Simulation summary

bare Ir(111), C atom (in C14H17Ru; bonded to H, 2 C and Ru, and to Ir of the surface) of the adsorbed product of the step Ru(EtCp)2 → C14H17Ru* + H* (Ru(EtCp)2 dissociates at a C-H bond of an ethyl's CH3), coverage 0.98 per nm²; r2SCAN ΔSCF on r2SCAN+rVV10 geometries (remark: its lab check passed, but had no case like this; the product may have lower forms); C 1s core-level binding energy relative to EF (calibrated against one experimental peak) 284.50 eV
amorphous In-Ga-Zn oxide (In:Ga:Zn = 4:2:3), O atom (bonded to 1 In and 2 Zn; 3.23 Å from the defect) at an O vacancy holding one H (charge +1; as H on metal; the missing O was bonded to 2 In and 2 Zn; nearest metals Zn at 1.8 Å, Zn at 1.9 Å, In at 2.0 Å, In at 2.6 Å and In at 3.7 Å); HSE06 on r2SCAN geometries (remark: such values missed their lab check; a learned potential made the glass); ¹⁷O C_Q 5.74 MHz
bare monoclinic-phase HfO2 (-111) substrate, C atom (bonded to 3 H and C) of intact adsorbed EtOH, adsorbed at an areal density of 0.76/nm²; r2SCAN ΔSCF on r2SCAN+rVV10 geometries (remark: its lab check passed, but had no case like this); C 1s core-level binding energy (CLBE, from the surface's pre-adsorption vacuum level, aligned to one measured peak) 290.46 eV
amorphous InGaZnO4, O atom (bonded to 2 In and 1 Ga; 3.82 Å from the defect) at an O vacancy holding two H (charge +2; as one H on metal and a hydroxyl; the missing O was bonded to 3 In; nearest metals In at 2.0 Å, In at 2.1 Å, In at 2.3 Å, Zn at 3.1 Å and In at 3.2 Å); LAK on r2SCAN geometries (remark: such values missed their lab check; a learned potential made the glass); ¹⁷O C_Q 4.83 MHz
gaseous IrF, name: iridium monofluoride; binary-encounter-Bethe (BEB) theory on Hartree-Fock orbitals with an ωB97M-V threshold (remark: not checked against measurements; its ionization threshold is unsure; Hartree-Fock's electronic state may differ from DFT's); peak electron-impact TICS 6.44 Å²; electron energy at the ionization cross section maximum 86 eV
hydroxylated monoclinic ZrO2(-111) with 4.5 bridging OH nm⁻², bis(ethylcyclopentadienyl)ruthenium adsorbed on a full inhibitor layer of acetic acid (bound by AcOH + OH* → C2H3O2* + H2O; 4.5 per nm²), 1.33 nm² periodic slab, gas held at 10 Pa; transition-state theory on optB88-vdW//r2SCAN+rVV10 (remark: not checked against measurements; with estimated vibrations); log10 of the equilibrium fractional coverage of the molecular (non-dissociated) precursor state at 250 °C, ignoring its reactions -4.2
methyl-terminated amorphous SiO2 with residual OH (2.8 Si-CH3 and 1.4 OH per nm²), a model of SiOCH, bis(ethylcyclopentadienyl)ruthenium adsorbed on a full inhibitor layer of (dimethylamino)trimethylsilane (bound by SiMe3(NMe2) + H* → SiC3H9* + C2H7N; 0.7 per nm²), 1.45 nm² surface unit cell; transition-state theory on rev-vdW-DF2//r2SCAN+rVV10 (remark: not checked against measurements; one patch of a glass that a learned potential made; the slab may have a lower form; with estimated vibrations); kB T² d ln k_des/dT for molecular desorption at 250 °C 0.55 eV; 150 °C rate constant for desorption as the intact molecule, as log10(k/s⁻¹) 11.6; 250 °C rate constant for desorption as the intact molecule, as log10(k/s⁻¹) 12.9
Os substitutional at the Pt site of freestanding single-layer 1T-PtSe2; HSE06 (remark: a charge is only barely stable); favored charge state with the Fermi energy at the gap centre 0.00 e; most positive stable charge state 1 e; lower limit of the stable charge-state range -1 e
amorphous Al2O3 with 7.2 OH per 100 Å² of surface, tetrakis(dimethylamido)hafnium adsorbed on a full inhibitor layer of ethanol (bound by EtOH + OH* → C2H5O* + H2O; 5.4 per nm²), 1.11 nm² periodic slab, gas held at 10 Pa; transition-state theory on HSE06-D3(BJ)//r2SCAN+rVV10 (remark: not checked against measurements; one patch of a glass that a learned potential made; the slab has a lower form; with estimated vibrations); log10 of the equilibrium fractional coverage of the molecular (non-dissociated) precursor state at 250 °C, ignoring its reactions -8.4
C_i at the fcc Rh asymmetric Σ75 (3 -4 0)/(2 -11 10) GB (52.2° misorientation), stability rank 3 (of 141 sites, from the most stable down) by ML interatomic potential, 0.92 solute atoms per nm² of area; LAK + Landauer transport (remark: the same calculation in r2SCAN missed its lab check on pure metals' clean boundaries); increase in resistance-area product over the clean boundary 0.015 fΩ m²; area-normalized resistance 0.418 fΩ m²; electron reflection coefficient R (mean), (3 -4 0) side incidence 49.7 %; electron reflection coefficient R (mean), (2 -11 10) side incidence 49.2 %; Landauer–Büttiker conductance per unit area 1.184 ×10¹⁵ S/m²
aqueous cleavage of the Si-O bond of Si(CH2SiH3)(OH)2-OSiH3 (a cluster model of a low-k film or a silane's monolayer) by F⁻, with 3 extra explicit water molecules and 1 M etchant, via an associative route; PBE0-D3(BJ)/SMD//B3LYP-D4 (remark: this method missed its lab check); Gibbs free energy of the reactant complex relative to the separated reactants at 25 °C 15.2 kJ mol⁻¹; Gibbs free energy change at 25 °C from the separated reactants to transition state 1 (Si-F bond-forming step) 51.4 kJ mol⁻¹; Gibbs free energy change for forming the intermediate adduct from the separated reactants at 25 °C 44.9 kJ mol⁻¹; ΔG of TS2 vs. separated reactants (Si–O cleavage, 25 °C) 68.7 kJ mol⁻¹; relative Gibbs energy of the post-reaction complex (25 °C, separated reactants as zero) 30.8 kJ mol⁻¹
Si(001)–SiO2 interface model 3, Si atom (bonded to 3 O at 1.62 to 1.64 Å and 1 Si at 2.43 Å; 5.8 Å from the defect's centre; 1.4 Å into the amorphous SiO2 from the interface) at a regular Si-Si bond with added H (charge +1; 1.1 Å into the Si from the interface) in a stack; PBEsol ΔSCF on HSE06 geometries (remark: atoms' shifts narrowly missed their lab check; one small model of the interface; the named bond stays whole, and another breaks; the frozen core made Si's shifts 12% too large in test molecules; includes this model's interface dipole); Si 2p core-level shift relative to the mean binding energy inside defect-free Si 3.01 eV; initial-state (IS) core-level shift ΔEIS of Si 2p, with the mean binding energy inside the defect-free silicon taken as zero 1.87 eV; Si 2p BE shift due to core-hole screening, relative to the mean line inside the Si in the absence of the defect 1.14 eV
clean (110) surface of molybdenum in comparison with amorphous SiO2 bearing 4.1 OH per square nanometer, initial uptake of tetrakis(dimethylamido)zirconium with no inhibitor, precursor supplied at 10 Pa; transition-state theory on optB88-vdW//r2SCAN+rVV10 (no better than guessing on published processes) (remark: r2SCAN+rVV10 missed its lab check on sticking probabilities; first steps on ideal surfaces, not a film's selectivity; one patch of a glass that a learned potential made; the slab has a lower form; this approach missed its lab check on selectivity; uptake on Mo(110) may be too high; uptake on SiO2 may be too high); log10 of the uptake rate ratio of Mo(110) to SiO2 at 150 °C 0.0; log10 of the uptake rate ratio of Mo(110) to SiO2 at 250 °C 0.0; log10 of the uptake rate ratio of Mo(110) to SiO2 at 350 °C 0.0
beta-silicon nitride (P63/m), Ir interstitial (Ir_i), spin magnetic moments of 1 and 2 μB in charge states +2 and +1, respectively; r2SCAN (remark: the carrier changes its orbital on the way; from an extrapolated curve; such barriers missed their lab check, and real ones can be far lower); height of the crossing point above the initial-state minimum in the configuration coordinate diagram, hole capture at q = +1 0.00 eV
C54 TiSi2(001) under a thin melt-quenched Si3N4 layer, layer of 49 atoms per nm², mean of 2 samples, 157 Å² surface cell, with a the shortest axis and c the longest; LAK + Boltzmann transport (remark: the same calculation in r2SCAN missed its lab check on pure metals; a learned potential made the layer; the bare face reconstructs in this cell); diffuse scattering fraction 1 - p (0 for specular scattering) 0.809; resistivity increase due to surface scattering times film thickness, per surface, for thick films, averaged over the direction of current flow 13.24 μΩ cm nm; thickness-normalized surface resistivity contribution, Δρ·t per surface, thick film, [100] current direction 14.62 μΩ cm nm; thickness-normalized surface resistivity contribution, Δρ·t per surface, thick film, [010] current direction 11.84 μΩ cm nm
hydrogen-passivated Si(100)-2×1 surface with one hydrogen atom on each dimer atom, etch step (*Si)2(*SiH)SiF + HF(g) + H2O(g) → (*Si)(*SiH)SiF2 + *SiH + H2O(g) (HF breaking the Si-Si back bond, with H2O as the proton's relay; biaxially strained by -2%), 1.14 nm² supercell; r2SCAN+rVV10; E_coads(with ZPE) − E_coads(without ZPE) for both molecules before reaction 0.17 eV; ZPE(separated products) − ZPE(separated reactants) 0.02 eV